[PBEsol] Ba2CoReO6 (space group Fm-3m), Fe substituting for Co, 1 in 4 (remark: not the ground state): total spin moment per cell = 9 μ_B, maximum spin magnetic moment on a single atom = 3.492 μ_B
[PBEsol] Be2Hg2STe3 (space group No. 25), neutral sulfur vacancy defect (Vac_S), 32-atom cell (remark: doubtful): total spin moment per cell = 0.400 μ_B, maximum spin magnetic moment on a single atom = 0.057 μ_B